DFT results

With r2SCAN+rVV10, we obtain for Fr2FeSe2 in Ibam an effective density of valence states at 300 K of 5.2e+20 per cm³, a distance to the next valence band of its spin of 0.00 eV and a distance to the valence top of the other spin of 0.42 eV.